Computed values

compound; symmetry; functional; remark; B/G; P-wave velocity V_P [km s⁻¹]; S-wave velocity V_S [km s⁻¹]; mean acoustic wave velocity [km s⁻¹]; θ_D [K]; minimum lattice thermal conductivity κ_min [W/m-K]
RhPdZnIn; Pmmm; DFT-r2SCAN; metallic, and in good metals electrons carry most of the heat; 2.52; 4.86; 2.48; 2.77; 333; 0.89
CaLa2CoBi; P4/mmm; r²SCAN+rVV10; metallic, and in good metals electrons carry most of the heat; 1.54; 3.74; 2.21; 2.45; 238; 0.49
ScTiRh6; P4/mmm, #123; DFT-r2SCAN; metallic, and in good metals electrons carry most of the heat; 2.02; 6.03; 3.29; 3.67; 449; 1.2
YMn3Si2; C2/m, #12; DFT-r2SCAN; metallic, and in good metals electrons carry most of the heat; 1.40; 5.42; 3.27; 3.62; 425; 1.0
SrNiAlSi2; I-4m2, #119; DFT-r2SCAN; metallic, and in good metals electrons carry most of the heat; 1.46; 6.40; 3.83; 4.24; 485; 1.2
La3YBi4; Cmmm; r²SCAN+rVV10; metallic, and in good metals electrons carry most of the heat; 1.72; 3.49; 2.00; 2.22; 202; 0.39
Ba3Pb(SO4)4; Pm, #6; DFT-r2SCAN; -; 2.84; 4.21; 2.06; 2.32; 285; 0.79
SrPtGeO6; P-31c; DFT-r2SCAN; -; 2.31; 5.32; 2.79; 3.12; 390; 1.1
C20H14MnO10; P-1; r²SCAN+rVV10; -; 2.22; 4.29; 2.28; 2.54; 360; 1.1
SrMgSi; Pnma, #62; DFT-r2SCAN; -; 1.28; 5.53; 3.43; 3.78; 383; 0.80
EuZrS3; Pnma, #62; DFT-r2SCAN; -; 1.90; 5.09; 2.83; 3.15; 330; 0.74
CaSeO4; Cmcm, #63; DFT-r2SCAN; -; 2.11; 5.25; 2.83; 3.16; 391; 1.0
CaIn6Sn2; P-3m1, #164; DFT-r2SCAN; metallic, and in good metals electrons carry most of the heat; 5.30; 2.84; 1.10; 1.25; 124; 0.31
ordered ScZr0.5Ti0.5N2; P2/m, #10; DFT-r2SCAN; metallic, and in good metals electrons carry most of the heat; 1.34; 9.51; 5.82; 6.42; 858; 2.4
NiPt; Cm, #8; DFT-r2SCAN; metallic, and in good metals electrons carry most of the heat; 2.60; 4.55; 2.30; 2.57; 324; 0.91
Zr3Ir2PdIn2Al; Amm2, #38; DFT-r2SCAN; metallic, and in good metals electrons carry most of the heat; 2.34; 4.78; 2.49; 2.79; 314; 0.78